First-principles data

[r2SCAN+rVV10] polar orthorhombic (Pca21) HfO2 with Y on 12.5% of the cation sites and W on 6.25% of the cation sites, stress-free, one quasi-random Hf26Y4W2O64 cell: mean Born dynamical charge of Y = 4.04 e, mean Born dynamical charge of Hf = 5.22 e, mean Born dynamical charge of W = 6.54 e, mean Born dynamical charge of O = -2.58 e
[r2SCAN+rVV10] tetragonal P42/nmc phase of HfO2 with Y (12.5% of cation sites) and Ge (6.25% of cation sites), charge-balanced by vacancies on 3.12% of the O sublattice, fully relaxed Hf26Y4Ge2O62 supercell, one special quasi-random structure (remark: the tetragonal cell is distorted, and is tetragonal only on average): mean Born dynamical charge of Y = 3.94 e, mean Born dynamical charge of Hf = 5.18 e, mean Born dynamical charge of Ge = 3.86 e, mean Born dynamical charge of O = -2.55 e